Calculated properties

Task: estimate the MACE-MPA-0 (machine-learned potential) result for Al2Ga5P2As5 (space group R3m).
Answer: ΔHf -0.41 eV per atom